At the DD-r²SCAN level, the point defect S_O in beta-gallia (on O bonded to 3 Ga at 1.91 Å on average, magnetization 0 μB per cell at charge +4 and 1 μB per cell at charge +3, not the lowest-energy form at charge +4) (remark: it has rearranged away from the named sites; the same atoms are lower as another defect; a lower electronic state was found; one charge is never the lowest (negative U); one vibration describes it poorly; from an extrapolated curve; such barriers missed their lab check, and real ones can be far lower) shows a classical barrier for electron capture at charge state +4 (configuration-coordinate diagram) of 0.02 eV and a Marcus barrier for electron capture in charge state +4 of 0.00 eV.
According to r²SCAN+rVV10, tungsten disulphide (WS2) (#194) (2H, tensile loading ∥ [10-10], uniaxial stress state) (remark: not checked against measurements) has a nominal tensile strain at the stress maximum of 25 %.
According to PW6B95-D3(BJ)//ωB97X-D3(BJ), gaseous Ru(cyclo[CHCHCHCHN])(Si(OH)3) has a spin-state energy of the triplet with respect to the singlet of 58.5 kJ/mol.
At the r²SCAN+rVV10 level, a top Hf atom (originally bonded to 4 O and 3 Cl) carrying 2 CH3COO (the surface has 2 Cl fewer) on chlorinated monoclinic HfO2(-111), with 9.2 Cl per nm² (1.31 nm² cell) (remark: includes the strain of a crowded layer) shows a Bader charge on Hf of 2.64 e, a total Bader charge of the ligands of -1.35 e, an outward relaxation of the Hf atom of 2.36 Å, a minimum bond length of the Hf atom to the surface of 2.05 Å and a residual coordination number of the Hf atom to the surface of 3.
According to rev-vdW-DF2//r²SCAN+rVV10, the etch step (*Si)SiF3 + H2O(g) → *SiH + SiF3(OH)(g) (H2O breaking the last Si-Si back bond; once the site has reacted with 2 F2) on F-Si(110) surface with each top Si atom singly terminated (1.25 nm² surface cell) (remark: not checked against measurements) has an adsorption energy E_ads before reaction (negative = exothermic) of -0.20 eV.
According to B3LYP-D4/C-PCM, the intermediate in the aqueous cleavage of the Si-O bond of Si(CH3)(OH)2-OSi(OH)3 (a cluster model of a low-k organosilicate) by two HF (3 further explicit waters, etchant at 1 mol/L, its parts already together, associative path; at this point: adduct) has an internuclear distance of the scissile Si–O bond to the leaving group of 1.813 Å, a silicon–fluorine distance in the new bond of 1.757 Å and an angle of the new bond relative to the bond to the leaving group of 173 degrees.
At the r²SCAN+rVV10 level, NH2 on alpha-cristobalite SiO2(101) bearing 4.9 surface Si-H bonds per nm² (molecular adsorption, coverage 0.61 nm⁻²) (remark: at best metastable, as a reacted form is lower in r2SCAN+rVV10) shows a surface deformation energy of 0.00 eV, an adsorbate deformation energy of 0.00 eV, an interaction energy between the deformed adsorbate and the deformed surface of -0.14 eV, a nonlocal vdW term of the adsorption energy of -0.07 eV, a change in zero-point vibrational energy on adsorption of 0.04 eV and a highest adsorbate harmonic frequency of 3451 cm^-1.
According to DFT (r2SCAN), scandium trialuminide (Al3Sc) (#221) (L1_2 structure, uniaxial compression along [110], all other stress components relaxed) (remark: past the first instability in r2SCAN) has a deformation energy (18% compressive strain) of 608.0 meV per atom, a deformation energy (20% compressive strain) of 803.7 meV per atom, a deformation energy (22% compressive strain) of 1039.9 meV per atom, a deformation energy (24% compressive strain) of 1323.8 meV per atom, a deformation energy (26% compressive strain) of 1662.2 meV per atom and a deformation energy (28% compressive strain) of 2060.8 meV per atom.
At the ωB97M-V/SMD//B3LYP-D4 level, the splitting of the Ge-Ge bond by aqueous F⁻ in the GeH2(GeH3)-GeH3 cluster representing germanium (2 additional explicit water molecules, 1 M etchant, direct pathway without adduct formation) (remark: this method missed its lab check; ωB97M-V's barriers for Ge and SiGe are far above those from measured etch rates) shows an effective activation Gibbs energy at 25 °C (maximum rise above the lowest preceding minimum, reactants included) of 141.9 kJ/mol, a log10(k_Eyring/s⁻¹) per bond at 25 °C with 1 mol/L etchant of -12.1 and a common logarithm of the per-bond second-order rate constant k_2 in L mol⁻¹ s⁻¹ (Eyring theory, 25 °C, infinite dilution) of -12.1.
At the DFT (r2SCAN) level, Mn at the Σ13 (31-40)[0001] symmetric tilt grain boundary in hcp Ru (one solute atom per 0.83 nm²) (remark: not checked against measurements; the host has moments that may be an artifact) shows a free-surface segregation energy, ΔE_seg^FS, relative to substitutional solute in bulk Ru, with the solute where cleavage leaves it (negative = segregation favored) of -0.99 eV.
According to HISS, a vacant Si site near the boundary between Al2O3 and a Si(001) substrate (4.6 Å into the Si from interface 2, the lower (001) face of Si against Al2O3, at a site bonded to 4 Si) (remark: one site in one model; the same calculation in HSE06 missed its lab check) has an effective correlation energy U (negative for negative-U behavior), charge state +1 of 0.49 eV.
At the r²SCAN ΔSCF on r²SCAN+rVV10 geometries level, an F atom (in F4Mo; bonded to Mo, and to Ta of the surface; one of 2 alike) of reacted MoF6 (split into F4Mo (on Ta) and 2 × F (on Ta)) on bare θ-TaN(0001), ending in Ta (at a coverage of 1.12/nm²) (remark: its lab check passed, but had no case like this; the surface is metastable, as it has a lower form; other products may be lower) shows a F 1s core-level binding energy relative to E_F (calibrated against one experimental peak) of 685.00 eV.
At the DFT (r2SCAN) level, a free-standing 1.12 nm thick (110) film of W (Im-3m) (5 atomic layers, with 7 O atoms/nm² adsorbed in an ordered layer on the top face) (remark: this method missed its lab check on elements' work functions) shows a work function Φ averaged over both faces of 4.99 eV.
At the transition-state theory with Eckart tunneling on ωB97M-V//ωB97X-D3(BJ) level, the gas-phase reaction Zr(CH3O)Cl3 + CH3OH → Zr(CH3O)2Cl2 + HCl (remark: this method missed its lab check on rates) shows a decadic logarithm of the fraction of reactive collisions in the infinite-pressure limit at 100 °C of -5.7, a decadic logarithm of the fraction of reactive collisions in the infinite-pressure limit at 200 °C of -5.6, a decadic logarithm of the fraction of reactive collisions in the infinite-pressure limit at 300 °C of -5.4 and a decadic logarithm of the fraction of reactive collisions in the infinite-pressure limit at 400 °C of -5.3.
According to r²SCAN + transition-state theory with r²SCAN vibrations, an adsorbed La atom on Si-terminated LaSi2(101) (ThSi2 type) (lowest-energy displacement pattern found for the top atoms in the termination's own unit cell) (remark: this method missed its lab check on pure metals' adatoms; its lowest form is La on Si's site plus Si adatom; a lower path may exist; uses lower magnetic states in which it wasn't relaxed; this form of the face wouldn't be stable in equilibrium) has a log₁₀(D_∥ / cm² s⁻¹) of the defect at 300 °C, parallel to [010] of -10.6, a log10 of the surface mass-transport diffusivity δD (cm³/s) at 100 °C along [010], stoichiometric crystal of -38.3, a log10 of the surface mass-transport diffusivity δD (cm³/s) at 300 °C along [010], stoichiometric crystal of -28.5 and a log10 of the surface mass-transport diffusivity δD (cm³/s) at 400 °C along [010], stoichiometric crystal of -25.8.
According to harmonic transition-state theory on r²SCAN+rVV10//rev-vdW-DF2, Si3H8* → SiH3SiHSiH3* + H* on O-precovered, Si-terminated tetragonal WSi2(112) (12.9 O/nm²) (surface cell area 1.24 nm²) (remark: the same calculation in rev-vdW-DF2 missed its lab check on clean surfaces' barriers; the surface itself rearranges; it may split as it lands; may include a further rebuilding of the surface) has a log10(k_1/s⁻¹), forward step, T = 200 °C of 0.3, a log10(k_1/s⁻¹), forward step, T = 300 °C of 2.3 and a log10(k_1/s⁻¹), forward step, T = 400 °C of 3.7.
According to DD-r²SCAN + one-dimensional multiphonon theory with HSE06 coupling, the point defect Os_Ge in argutite (germanium oxide) (N↑ − N↓ equivalent to 2 μB at q = 0 and 1 μB at q = -1) (remark: other routes probably dominate; such values missed their lab check badly, and real capture can be far faster) has a direct multiphonon electron capture cross-section at 300 K, charge state 0 of 4.8e-22 cm².
At the r²SCAN ΔSCF on HSE06 geometries level, an O atom (bonded to 1 H at 0.97 Å, 2 Hf at 2.17 to 2.27 Å and 1 Zn at 2.22 Å; bonded to the added H; 1.2 Å into the amorphous HfO2 from the interface) at an O vacancy with added H (charge +1; 0.4 Å into the amorphous HfO2 from the interface) in a stack of all-amorphous HfO2-on-In3GaZn2O8 stack (remark: atoms' shifts narrowly missed their lab check; one small model of the interface; atoms move off their sites; the passivant doesn't stay bonded at the defect) shows an O 1s chemical shift from the average binding energy in the bulk-like region of the amorphous HfO2 in the absence of the defect of 1.45 eV.
According to LAK on r²SCAN geometries, a Zn atom (bonded to 4 O; 2.81 Å from the defect) at an O vacancy holding one H (charge -1; as H on metal; the missing O was bonded to 3 Zn; nearest metals Zn at 1.7 Å, Zn at 1.7 Å, Zn at 2.8 Å, Zn at 3.1 Å and In at 3.1 Å) in amorphous In-Zn-O with In:Zn = 1:2 (remark: such values missed their lab check; a learned potential made the glass; it may ionize in a larger cell; metals trap two of the electrons, and in HSE06 such forms are almost never as stable as charge +1; includes a lasting rearrangement of the glass) has a QCC C_Q for Zn-67 of 36.5 MHz.
According to ωB97M-V/SMD//B3LYP-D4, Si–O bond cleavage in SiF3-OSiH3 (a cluster model of SiO2) by aqueous NH2OH attacking through its O atom (associative pathway, 3 additional explicit waters, etchant concentration 1 mol/L) (remark: this method missed its lab check) has an effective activation Gibbs energy at 25 °C (maximum rise above the lowest preceding minimum, reactants included) of 37.0 kJ/mol and a log10(k_Eyring/s⁻¹) per bond at 25 °C with 1 mol/L etchant of 6.3.
According to harmonic transition-state theory on optB88-vdW//rev-vdW-DF2, the formation of acac* and O* from CH3C(O)2CHC(CH3)O* on the (100) surface of Rh (acac: acetylacetonate) (remark: the same calculation in rev-vdW-DF2 missed its lab check on barriers) has a log10(k_1/s⁻¹), forward step, T = 200 °C of 10.6, a log10(k_1/s⁻¹), forward step, T = 300 °C of 11.1, a log10(k_1/s⁻¹), forward step, T = 400 °C of 11.3 and a log10 of the backward rate constant in site⁻¹ s⁻¹ at 300 °C and unit coverages of 4.8.
According to optB86b-vdW on r²SCAN geometries, the point defect Li_Si in trimolybdenum silicide (Mo3Si) (#223) (remark: not checked against measurements) has a dissolution energy of Li with elemental bulk Li and Si as reference states of 1.97 eV.
According to r²SCAN + T-matrix, interstitial N in zinc-blende GaAs (F-43m) (charge -1) (remark: not checked against measurements; the defect's scattering is probably a little low; a charged defect's resonance can depend on the cell's size; rough, as an atom is too loosely held to be harmonic) has a first (lowest) phonon-scattering resonance frequency, from phase shifts, whether sharp or broad of 1.4 THz.
According to DFT (r2SCAN), interstitial H at the Σ5 (310)[001] symmetric tilt grain boundary in fcc Cu (one H atom per 0.20 nm² of boundary, pulled along its normal at 0 K with the lateral lattice held, 40-site bicrystal 3.6 Å across at its narrowest with boundaries 12 Å apart, strain counted from the clean bicrystal's length) has a most-stretched Cu–Cu bond length at 0% strain of 2.88 Å and a largest inscribed sphere radius at 0% strain, with atoms treated as points of 1.9 Å.